Calculations on Tl3AsSe3 in R3m with DFT (PBE) yield an enthalpy of formation of -0.3 eV/atom. With DFT (PBE), we obtain for TaNbMo2Co12 in P-6m2 (+0.5% biaxial strain in the (0001) plane) a near-Fermi-level density of states (DOS, window half-width ≈ 0.4 eV) of 0.939 states/eV per atom, a spin polarization near the Fermi level of -10.96 %, a maximum spin magnetic moment on a single atom of 0.443 Bohr magnetons, a strain energy E_s of 0.757 meV per atom and an average in-plane stress (tensile positive) of 2.385 GPa. With DFT (PBE), we obtain for CoCu3 in No. 65 (+3% (001) biaxial strain, out-of-plane dimension fixed) (remark: doubtful: the average over energy may be far from the value at the Fermi level itself, and can even change the other way) a near-Fermi-level density of states (DOS, window half-width ≈ 0.2 eV) of 0.732 states/eV per atom and a spin polarization near the Fermi level of -52.58 %. Calculations on ordered Sn0.0625Ge0.0625Si0.875 in No. 111 (+1.5% strain applied along the [001] axis) with r2SCAN meta-GGA yield an a-axis lattice constant of 5.499 Å, a c of 11.21 Å, a density of 2.864 g/cm3, a mean distance to the closest neighbouring atom of 2.384 Å, a shortest Si nearest-neighbour distance of 2.366 Å and a longest Si bond length in the first coordination shell of 2.537 Å.